Within PBEsol on HSE06 geometries, Cd_i in diamond cubic silicon (charge +1, spin 1/2, about Td symmetry, nucleus: Cd with 10 Si at 2.53 to 2.80 Å, part of the defect and with the most spin) (remark: this charge is never the stable one; probably depends on the cell's size) is found to have a N↑ − N↓ in the atom's Voronoi cell of 0.118 electrons.
Trimethylgallium adsorbed on bare Mo(110) surface (supercell area of 1.12 nm²) was studied in r2SCAN+rVV10 (remark: a lower, reacted state exists), where its adsorption energy of the intact molecule, negative when bound equals -1.99 eV.